First-principles data

DFT (r2SCAN) run on Cu2CdSiSe2S2 (Fmm2) finished: shear modulus = 28.1 GPa, Young's modulus E = 74.9 GPa, Poisson's coefficient ν = 0.33, ρ = 4.92 g cm⁻³, bulk modulus B = 73.3 GPa, universal elastic anisotropy (AU) = 0.84
r2SCAN+rVV10 run on InSb3F18 (P-3c1) finished: shortest Sb–F bond length = 1.85 Å, shortest In–F bond length = 2.08 Å